ωB97M-V/SMD//B3LYP-D4 gives the first intermediate in the aqueous cleavage of the Si-O bond of SiF3-OH by H3PO4 with H3O⁺ (3 further explicit waters, etchant at 1 mol/L, its parts already together, associative path; at this point: adduct) a bond order (Wiberg) of the Si–O linkage to the departing fragment of 0.68, an IAO net charge q(Si) of the central atom of 2.04 e and an IAO charge q(O) of the leaving atom of -0.85 e. ωB97M-V/SMD//B3LYP-D4 gives the first reaction intermediate in the H<sub>3</sub>O⁺-assisted hydrolytic scission of the Si–O linkage of SiF<sub>3</sub>–OSi(OH)<sub>3</sub> (modelling SiO<sub>2</sub>) in water (1 further explicit water, etchant at 1 mol/L, associative path; at this point: adduct) a bond order (Wiberg) of the Si–O linkage to the departing fragment of 0.72, an IAO net charge q(Si) of the central atom of 2.07 e and an IAO charge q(O) of the leaving atom of -1.03 e.